Calculated properties

formula; space group; system; method; result
Be2Sn2As3P; C2; holes; HSE06 + SOC; "maximum PF/τ at 300 K with a Seebeck coefficient of at least 100 μV/K in magnitude 6.0 ×10¹⁰ W/(m K² s); maximum PF/τ at 600 K with a Seebeck coefficient of at least 100 μV/K in magnitude 23 ×10¹⁰ W/(m K² s); maximum PF/τ at 900 K with a Seebeck coefficient of at least 100 μV/K in magnitude 51 ×10¹⁰ W/(m K² s)"
ClLuO₄W; P1̄, No. 2; p-type carriers; HSE06 + SOC; "peak relaxation-time-normalized power factor at 300 K 23 ×10¹⁰ W/(m K² s); peak relaxation-time-normalized power factor at 600 K 31 ×10¹⁰ W/(m K² s); peak relaxation-time-normalized power factor at 900 K 33 ×10¹⁰ W/(m K² s)"
Mg(ClO₃)₂·2H₂O; P2₁/c, No. 14; free carriers (electrons); HSE06 + SOC; "peak relaxation-time-normalized power factor at 300 K 12 ×10¹⁰ W/(m K² s); peak relaxation-time-normalized power factor at 600 K 28 ×10¹⁰ W/(m K² s); peak relaxation-time-normalized power factor at 900 K 37 ×10¹⁰ W/(m K² s)"
Cu2Al2Te3S; C2; electrons; HSE06 + SOC; "peak relaxation-time-normalized power factor at 300 K 8.8 ×10¹⁰ W/(m K² s); peak relaxation-time-normalized power factor at 600 K 30 ×10¹⁰ W/(m K² s); peak relaxation-time-normalized power factor at 900 K 55 ×10¹⁰ W/(m K² s)"
AsNbO₅; P4/n, No. 85; free carriers (electrons); r2SCAN + SOC; "peak relaxation-time-normalized power factor at 300 K 6.8 ×10¹⁰ W/(m K² s); peak relaxation-time-normalized power factor at 600 K 17 ×10¹⁰ W/(m K² s); peak relaxation-time-normalized power factor at 900 K 22 ×10¹⁰ W/(m K² s)"
AsIn₃S₃; Cm, No. 8; free carriers (electrons); HSE06 + SOC; "peak relaxation-time-normalized power factor at 300 K 1.6 ×10¹⁰ W/(m K² s); peak relaxation-time-normalized power factor at 600 K 4.3 ×10¹⁰ W/(m K² s); peak relaxation-time-normalized power factor at 900 K 7.8 ×10¹⁰ W/(m K² s)"
AgBaLaS₂Te; Cmcm, No. 63; free carriers (electrons); HSE06 + SOC; "peak relaxation-time-normalized power factor at 300 K 5.2 ×10¹⁰ W/(m K² s); peak relaxation-time-normalized power factor at 600 K 13 ×10¹⁰ W/(m K² s); peak relaxation-time-normalized power factor at 900 K 21 ×10¹⁰ W/(m K² s)"
Pb₃SnTe₄; Pm3̄m, No. 221; free carriers (electrons); HSE06 + SOC; "peak relaxation-time-normalized power factor at 300 K 4.8 ×10¹⁰ W/(m K² s); peak relaxation-time-normalized power factor at 600 K 19 ×10¹⁰ W/(m K² s); peak relaxation-time-normalized power factor at 900 K 44 ×10¹⁰ W/(m K² s)"
Cs₂I₆LiSc; P3̄m1, No. 164; p-type carriers; HSE06 + SOC; maximum PF/τ at 300 K with a Seebeck coefficient of at least 100 μV/K in magnitude 11 ×10¹⁰ W/(m K² s)
SrCa2O3; P-3m1; electrons; HSE06 + SOC; "peak relaxation-time-normalized power factor at 300 K 11 ×10¹⁰ W/(m K² s); peak relaxation-time-normalized power factor at 600 K 30 ×10¹⁰ W/(m K² s); peak relaxation-time-normalized power factor at 900 K 53 ×10¹⁰ W/(m K² s)"
CaGaLiN₂; P2₁/c, No. 14; p-type carriers; r2SCAN + SOC; "peak relaxation-time-normalized power factor at 300 K 17 ×10¹⁰ W/(m K² s); peak relaxation-time-normalized power factor at 600 K 44 ×10¹⁰ W/(m K² s); peak relaxation-time-normalized power factor at 900 K 65 ×10¹⁰ W/(m K² s)"
BCa₂FN₂; Pnma, No. 62; free carriers (electrons); HSE06 + SOC; maximum PF/τ at 300 K with a Seebeck coefficient of at least 100 μV/K in magnitude 4.1 ×10¹⁰ W/(m K² s)